Computed values

| Compound | System | Method | Ionization energy [eV] |
|---|---|---|---|
| SnSe2 | atomically thin sheet, under an in-plane biaxial strain of +0.5% | PBE | 6.1 |